Simulation summary

[r2SCAN + transition-state theory] V_O in amorphous In-Ga-Zn-O (In:Ga:Zn = 5:1:6 at. ratio), mean of the samples (remark: a learned potential made the glass; not checked against measurements): log10 defect diffusivity (cm²/s), 100 °C, E_F at conduction band minimum, trapping at q = 0 = -17.5, log10 defect diffusivity (cm²/s), 200 °C, E_F at conduction band minimum, trapping at q = 0 = -14.1, log10 defect diffusivity (cm²/s), 300 °C, E_F at conduction band minimum, trapping at q = 0 = -12.0, log10 defect diffusivity (cm²/s), 400 °C, E_F at conduction band minimum, trapping at q = 0 = -10.5
[DD-PBE0 + transition-state theory with r2SCAN prefactors] H_i in a-In-Ga-O (In:Ga = 1:2), sample #6, 180 atoms (remark: a learned potential made the glass; the activation energy is too high, to judge by measurements): log D (base 10, D in cm²/s) for the +1 charge state at 100 °C = -17.6, log D (base 10, D in cm²/s) for the +1 charge state at 200 °C = -14.2, log D (base 10, D in cm²/s) for the +1 charge state at 300 °C = -11.9, log D (base 10, D in cm²/s) for the +1 charge state at 400 °C = -10.4
[DD-PBE0 + transition-state theory with r2SCAN prefactors] interstitial H in amorphous Ga-Zn oxide (Ga:Zn = 1:1), 162-atom sample no. 4 (remark: a learned potential made the glass; the activation energy is too high, to judge by measurements): log D (base 10, D in cm²/s) for the +1 charge state at 100 °C = -18.6, log D (base 10, D in cm²/s) for the +1 charge state at 200 °C = -14.9, log D (base 10, D in cm²/s) for the +1 charge state at 300 °C = -12.5, log D (base 10, D in cm²/s) for the +1 charge state at 400 °C = -10.9
[r2SCAN + transition-state theory] O-site vacancy in 1:2 In:Zn amorphous oxide (cation atomic ratio), sample #5, 156 atoms (remark: a learned potential made the glass; not checked against measurements): log10 defect diffusivity (cm²/s), 100 °C, E_F at conduction band minimum, trapping at q = 0 = -15.3, log10 defect diffusivity (cm²/s), 200 °C, E_F at conduction band minimum, trapping at q = 0 = -12.4, log10 defect diffusivity (cm²/s), 300 °C, E_F at conduction band minimum, trapping at q = 0 = -10.6, log10 defect diffusivity (cm²/s), 400 °C, E_F at conduction band minimum, trapping at q = 0 = -9.3
[DD-PBE0 + transition-state theory with r2SCAN prefactors] O-site vacancy in 1:2 Ga:Zn amorphous oxide (cation atomic ratio), sample #6, 156 atoms (remark: a learned potential made the glass; not checked against measurements): log D (base 10, D in cm²/s) for the +2 charge state at 100 °C = -16.3, log D (base 10, D in cm²/s) for the +2 charge state at 200 °C = -13.1, log D (base 10, D in cm²/s) for the +2 charge state at 300 °C = -11.1, log D (base 10, D in cm²/s) for the +2 charge state at 400 °C = -9.8
[DD-PBE0 + transition-state theory with r2SCAN prefactors] a-In-Ga-Zn-O (In:Ga:Zn = 1:4:1) containing an H_i defect, sample #4, 174 atoms (remark: a learned potential made the glass; the activation energy is too high, to judge by measurements): log10 defect diffusivity (cm²/s), 100 °C, E_F at conduction band minimum, trapping at q = -1 = -26.5, log10 defect diffusivity (cm²/s), 200 °C, E_F at conduction band minimum, trapping at q = -1 = -21.2, log10 defect diffusivity (cm²/s), 300 °C, E_F at conduction band minimum, trapping at q = -1 = -17.7, log10 defect diffusivity (cm²/s), 400 °C, E_F at conduction band minimum, trapping at q = -1 = -15.3
[HSE06 (relaxed in HSE06) + transition-state theory with r2SCAN prefactors] interstitial hydrogen in low-density amorphous InGaZnO₄ (5.53 g/cm³), sample #6, 168 atoms (remark: a learned potential made the glass; the activation energy is too high, to judge by measurements): log10 defect diffusivity (cm²/s), 100 °C, E_F at conduction band minimum, trapping at q = -1 = -19.9, log10 defect diffusivity (cm²/s), 200 °C, E_F at conduction band minimum, trapping at q = -1 = -16.3, log10 defect diffusivity (cm²/s), 300 °C, E_F at conduction band minimum, trapping at q = -1 = -14.0, log10 defect diffusivity (cm²/s), 400 °C, E_F at conduction band minimum, trapping at q = -1 = -12.4
[HSE06 (relaxed in HSE06) + transition-state theory with r2SCAN prefactors] O-site vacancy in 1:1 In:Ga amorphous oxide (cation atomic ratio), sample #1, 180 atoms (remark: a learned potential made the glass; not checked against measurements; the highest saddle's energy is only estimated): log10 defect diffusivity (cm²/s), 100 °C, E_F at conduction band minimum, trapping at q = 0 = -20.5, log10 defect diffusivity (cm²/s), 200 °C, E_F at conduction band minimum, trapping at q = 0 = -16.5, log10 defect diffusivity (cm²/s), 300 °C, E_F at conduction band minimum, trapping at q = 0 = -14.0, log10 defect diffusivity (cm²/s), 400 °C, E_F at conduction band minimum, trapping at q = 0 = -12.2
[r2SCAN + transition-state theory] O-site vacancy in 1:3 In:Zn amorphous oxide (cation atomic ratio), mean of the samples (remark: a learned potential made the glass; not checked against measurements): log D (base 10, D in cm²/s) for the +2 charge state at 100 °C = -17.8, log D (base 10, D in cm²/s) for the +2 charge state at 200 °C = -14.3, log D (base 10, D in cm²/s) for the +2 charge state at 300 °C = -12.0, log D (base 10, D in cm²/s) for the +2 charge state at 400 °C = -10.5
[HSE06 + transition-state theory with r2SCAN prefactors] an O vacancy in amorphous Ga-Zn oxide (Ga:Zn = 2:1), 168-atom sample no. 8 (remark: a learned potential made the glass; not checked against measurements; corrected for the glass's own relaxation): log10 defect diffusivity (cm²/s), 100 °C, E_F at conduction band minimum, trapping at q = 0 = -34.7, log10 defect diffusivity (cm²/s), 200 °C, E_F at conduction band minimum, trapping at q = 0 = -27.6, log10 defect diffusivity (cm²/s), 300 °C, E_F at conduction band minimum, trapping at q = 0 = -23.0, log10 defect diffusivity (cm²/s), 400 °C, E_F at conduction band minimum, trapping at q = 0 = -19.8
[r2SCAN + transition-state theory] V_O in amorphous In-Ga-Zn-O (In:Ga:Zn = 1:3:2 at. ratio), sample #1, 168 atoms (remark: a learned potential made the glass; not checked against measurements; corrected for the glass's own relaxation): log10 defect diffusivity (cm²/s), 100 °C, E_F at conduction band minimum, trapping at q = 0 = -21.2, log10 defect diffusivity (cm²/s), 200 °C, E_F at conduction band minimum, trapping at q = 0 = -17.0, log10 defect diffusivity (cm²/s), 300 °C, E_F at conduction band minimum, trapping at q = 0 = -14.3, log10 defect diffusivity (cm²/s), 400 °C, E_F at conduction band minimum, trapping at q = 0 = -12.5
[HISS + transition-state theory with r2SCAN prefactors] a-In-Ga-Zn-O (In:Ga:Zn = 1:1:2) containing an H_i defect, sample #6, 162 atoms (remark: a learned potential made the glass; the activation energy is too high, to judge by measurements): log D (base 10, D in cm²/s) for the +1 charge state at 100 °C = -18.5, log D (base 10, D in cm²/s) for the +1 charge state at 200 °C = -14.8, log D (base 10, D in cm²/s) for the +1 charge state at 300 °C = -12.5, log D (base 10, D in cm²/s) for the +1 charge state at 400 °C = -10.8
[HSE06 + transition-state theory with r2SCAN prefactors] a-In-Ga-Zn-O (In:Ga:Zn = 5:1:3) containing an H_i defect, sample #6, 168 atoms (remark: a learned potential made the glass; the activation energy is too high, to judge by measurements): log D (base 10, D in cm²/s) for the +1 charge state at 100 °C = -19.0, log D (base 10, D in cm²/s) for the +1 charge state at 200 °C = -15.1, log D (base 10, D in cm²/s) for the +1 charge state at 300 °C = -12.7, log D (base 10, D in cm²/s) for the +1 charge state at 400 °C = -10.9
[HSE06 (relaxed in HSE06) + transition-state theory with r2SCAN prefactors] V_O in amorphous In-Ga-Zn-O (In:Ga:Zn = 1:2:1 at. ratio), sample #4, 171 atoms (remark: a learned potential made the glass; not checked against measurements; corrected for the glass's own relaxation): log10 defect diffusivity (cm²/s), 100 °C, E_F at conduction band minimum, trapping at q = 0 = -27.0, log10 defect diffusivity (cm²/s), 200 °C, E_F at conduction band minimum, trapping at q = 0 = -21.7, log10 defect diffusivity (cm²/s), 300 °C, E_F at conduction band minimum, trapping at q = 0 = -18.1, log10 defect diffusivity (cm²/s), 400 °C, E_F at conduction band minimum, trapping at q = 0 = -15.6
[DD-PBE0 + transition-state theory with r2SCAN prefactors] an O vacancy in amorphous In-Ga-Zn oxide (In:Ga:Zn = 3:1:2), 168-atom sample no. 5 (remark: a learned potential made the glass; not checked against measurements; the highest saddle's energy is only estimated): log10 defect diffusivity (cm²/s), 100 °C, E_F at conduction band minimum, trapping at q = 0 = -17.6, log10 defect diffusivity (cm²/s), 200 °C, E_F at conduction band minimum, trapping at q = 0 = -14.0, log10 defect diffusivity (cm²/s), 300 °C, E_F at conduction band minimum, trapping at q = 0 = -11.7, log10 defect diffusivity (cm²/s), 400 °C, E_F at conduction band minimum, trapping at q = 0 = -10.1
[r2SCAN + transition-state theory] V_O in amorphous In-Ga-Zn-O (In:Ga:Zn = 4:1:1 at. ratio), sample #6, 174 atoms (remark: a learned potential made the glass; not checked against measurements): log10 defect diffusivity (cm²/s), 200 °C, E_F at conduction band minimum, trapping at q = 0 = -10.5, log10 defect diffusivity (cm²/s), 300 °C, E_F at conduction band minimum, trapping at q = 0 = -9.1, log10 defect diffusivity (cm²/s), 400 °C, E_F at conduction band minimum, trapping at q = 0 = -8.1
[DD-PBE0 + transition-state theory with r2SCAN prefactors] a-Ga₂O₃ containing one V_O, sample #8, 180 atoms (remark: a learned potential made the glass; not checked against measurements): log D (base 10, D in cm²/s) for the +2 charge state at 100 °C = -20.7, log D (base 10, D in cm²/s) for the +2 charge state at 200 °C = -16.7, log D (base 10, D in cm²/s) for the +2 charge state at 300 °C = -14.2, log D (base 10, D in cm²/s) for the +2 charge state at 400 °C = -12.4
[DD-PBE0 + transition-state theory with r2SCAN prefactors] H_i in a-Ga-Zn-O (Ga:Zn = 5:1), sample #7, 174 atoms (remark: a learned potential made the glass; the activation energy is too high, to judge by measurements): log10 defect diffusivity (cm²/s), 100 °C, E_F at conduction band minimum, trapping at q = -1 = -27.7, log10 defect diffusivity (cm²/s), 200 °C, E_F at conduction band minimum, trapping at q = -1 = -22.1, log10 defect diffusivity (cm²/s), 300 °C, E_F at conduction band minimum, trapping at q = -1 = -18.5, log10 defect diffusivity (cm²/s), 400 °C, E_F at conduction band minimum, trapping at q = -1 = -15.9
[DD-PBE0 + transition-state theory with r2SCAN prefactors] a-In-Ga-Zn-O (In:Ga:Zn = 1:3:6) containing an H_i defect, sample #7, 154 atoms (remark: a learned potential made the glass; the activation energy is too high, to judge by measurements): log10 defect diffusivity (cm²/s), 100 °C, E_F at conduction band minimum, trapping at q = -1 = -22.0, log10 defect diffusivity (cm²/s), 200 °C, E_F at conduction band minimum, trapping at q = -1 = -17.6, log10 defect diffusivity (cm²/s), 300 °C, E_F at conduction band minimum, trapping at q = -1 = -14.7, log10 defect diffusivity (cm²/s), 400 °C, E_F at conduction band minimum, trapping at q = -1 = -12.6
[HSE06 (relaxed in HSE06) + transition-state theory with r2SCAN prefactors] a-In-Ga-Zn-O (In:Ga:Zn = 2:2:1) containing an H_i defect, sample #2, 168 atoms (remark: a learned potential made the glass; the activation energy is too high, to judge by measurements): log D (base 10, D in cm²/s) for the +1 charge state at 100 °C = -20.2, log D (base 10, D in cm²/s) for the +1 charge state at 200 °C = -16.2, log D (base 10, D in cm²/s) for the +1 charge state at 300 °C = -13.5, log D (base 10, D in cm²/s) for the +1 charge state at 400 °C = -11.6
[r2SCAN + transition-state theory] O-site vacancy in 1:5 In:Ga amorphous oxide (cation atomic ratio), sample #8, 180 atoms (remark: a learned potential made the glass; not checked against measurements): log10 defect diffusivity (cm²/s), 100 °C, E_F at conduction band minimum, trapping at q = 0 = -21.3, log10 defect diffusivity (cm²/s), 200 °C, E_F at conduction band minimum, trapping at q = 0 = -17.1, log10 defect diffusivity (cm²/s), 300 °C, E_F at conduction band minimum, trapping at q = 0 = -14.4, log10 defect diffusivity (cm²/s), 400 °C, E_F at conduction band minimum, trapping at q = 0 = -12.5
[HSE06 (relaxed in HSE06) + transition-state theory with r2SCAN prefactors] O-site vacancy in 2:1 In:Ga amorphous oxide (cation atomic ratio), sample #3, 180 atoms (remark: a learned potential made the glass; not checked against measurements): log D (base 10, D in cm²/s) for the +2 charge state at 100 °C = -17.5, log D (base 10, D in cm²/s) for the +2 charge state at 200 °C = -13.9, log D (base 10, D in cm²/s) for the +2 charge state at 300 °C = -11.5, log D (base 10, D in cm²/s) for the +2 charge state at 400 °C = -9.8
[r2SCAN + transition-state theory] an O vacancy in amorphous In-Ga-Zn oxide (In:Ga:Zn = 3:1:1), 168-atom sample no. 3 (remark: a learned potential made the glass; not checked against measurements): log D (base 10, D in cm²/s) for the +2 charge state at 100 °C = -19.0, log D (base 10, D in cm²/s) for the +2 charge state at 200 °C = -15.5, log D (base 10, D in cm²/s) for the +2 charge state at 300 °C = -13.3, log D (base 10, D in cm²/s) for the +2 charge state at 400 °C = -11.7
[HSE06 (relaxed in HSE06) + transition-state theory with r2SCAN prefactors] interstitial H in amorphous In-Ga-Zn oxide (In:Ga:Zn = 2:1:3), mean over samples (remark: a learned potential made the glass; the activation energy is too high, to judge by measurements): log10 defect diffusivity (cm²/s), 100 °C, E_F at conduction band minimum, trapping at q = -1 = -18.8, log10 defect diffusivity (cm²/s), 200 °C, E_F at conduction band minimum, trapping at q = -1 = -15.1, log10 defect diffusivity (cm²/s), 300 °C, E_F at conduction band minimum, trapping at q = -1 = -12.7, log10 defect diffusivity (cm²/s), 400 °C, E_F at conduction band minimum, trapping at q = -1 = -11.0